DFT results

A-lanthana, Y substitutional on La paired with a Ge substitutional on La, net charge +1 e; DFT (r2SCAN) (remark: such values missed their lab check, which had only other elements); La 3d binding-energy shift from the defect-free crystal in the initial-state approximation (average of 2 atoms 3.2 Å from the defect center) 0.29 eV; La 3d binding-energy shift from the defect-free crystal in the initial-state approximation (average of 2 atoms 3.6 Å from the defect center) 0.29 eV